DFT results

When NaCrW2O8 (P2/c) is calculated with r2SCAN+U, the volume is 12 Å³/atom. When ZnCa₂F₆ (P2₁/c, #14) is calculated with DFT-r2SCAN, the electron effective mass m* is 0.59 m_e. When CoLaBaO₄ (Cm, #8) is calculated with r2SCAN+U (remark: metallic, and in good metals electrons carry most of the heat), the Pugh ratio (K/G) is 2.21, the longitudinal wave velocity is 5.56 km s⁻¹, the shear wave velocity is 2.95 km s⁻¹, the mean sound velocity vm is 3.30 km s⁻¹, the Debye characteristic temperature is 407 K and the amorphous limit of the lattice thermal conductivity is 1.1 W m-1 K-1. We ran DFT-r2SCAN on NiCaGe (C2/m, #12) and found that its number of electrons in occupied 3d states per Ni atom is 9.0, its normalized first moment of the occupied Ni 3d projected density of states about EF is -2.14 eV, its number of electrons in occupied 4s states per Ge atom is 1.6, its normalized first moment of the occupied Ge 4s projected density of states about EF is -8.83 eV, its number of electrons in occupied 4p states per Ge atom is 3.6 and its normalized first moment of the occupied Ge 4p projected density of states about EF is -2.83 eV. We ran r2SCAN shifted to the HSE06 gap on Li6WN4 (P42/nmc) and found that its long-wavelength limit of the optical refractive index n∞ is 2.19, its ε_inf is 4.78, its refractive index at 589 nm is 2.26, its birefringence Δn at long wavelengths is 0.137, its birefringence at 589 nm is 0.154 and its constringence is 22. We ran DFT-r2SCAN on Ag₄Zr₃ (I4/mmm, #139) and found that its volume is 20 Å³/atom. When PuLa₃O₆ (R3̄, #148) is calculated with r2SCAN+U, the magnetisation μ0M is 0.32 T. When Pt₃SrBa₇ (Cm, #8) is calculated with r2SCAN+rVV10, the volume is 48 Å³/atom.